Computed values

compound, case, functional, remark, E_form [eV/atom]
MoTe2 (molybdenum ditelluride), free-standing 2D crystal, PET-OMat-S (machine-learned potential), doubtful: it includes the strain energy of another functional's geometry, -0.3